First-principles data

At the G₀W₀@r2SCAN + r2SCAN relaxation energies level, interstitial Cl in Dy2O3 (Ia-3) (remark: a lower state may be missing; the guest may have taken a host atom's site; a charge may not be stable; the host's gap may be too narrow; not converged with the cell's size; not checked against measurements; 4f levels left out) shows a (0/1+) thermodynamic transition level above the valence band edge of 1.68 eV.
At the DFT (r2SCAN) level, a Zn atom (bonded to 3 O; to 5 O without the defect; 2.73 Å from the defect) at an O vacancy holding one H (charge -1; as H on metal; the missing O was bonded to 2 In, 1 Ga and 1 Zn; nearest metals In at 1.7 Å, Ga at 2.0 Å, In at 2.4 Å, Zn at 2.7 Å and Zn at 3.4 Å) in underdense amorphous InGaZnO4 of density 4.75 g/cm³ (remark: such values missed their lab check; a learned potential made the glass; it may ionize in a larger cell; metals trap two of the electrons, and in HSE06 such forms are almost never as stable as charge +1; the sign means little, as η is near 1) shows a ⁶⁷Zn NMR quadrupolar coupling parameter C_Q of -44.8 MHz and an EFG asymmetry parameter η of 0.93.
At the DFT (r2SCAN) level, a substitutional Ni impurity at the Ti site in rutile titanium dioxide (P4_2/mnm) (spin-polarized, total moment 1 μB at charge state -1 and 2 μB at charge state -2) (remark: the carrier changes its orbital on the way; depends on the cell's size; such barriers missed their lab check, and real ones can be far lower) shows a classical electron trapping barrier from configuration-coordinate potential energy curves, defect charge -1 before capture of 0.12 eV and a non-radiative electron-capture barrier by Marcus theory, starting from charge state -1 of 0.15 eV.
At the PBEsol ΔSCF on HSE06 geometries level, a Si atom (bonded to 1 F at 1.58 Å and 3 O at 1.61 Å; bonded to the added F; 5.7 Å into the amorphous SiO2 from the other interface) at a Si dangling bond (backed by three O) with added F (charge 0; 5.6 Å into the amorphous SiO2 from the interface) in a stack of nitrided SiO2 film on the Si(001) substrate (remark: atoms' shifts narrowly missed their lab check; one small model of the interface; the frozen core made Si's shifts 12% too large in test molecules; includes this model's interface dipole) shows a silicon 2p core-electron binding energy relative to its average inside the Si with the defect absent of 4.15 eV, an initial-state component of the Si 2p binding-energy shift, referenced to the average peak position inside the pristine silicon of 1.74 eV and a core-hole relaxation contribution to the Si 2p photoelectron binding-energy shift, with zero at the mean line inside the defect-free silicon of 2.41 eV.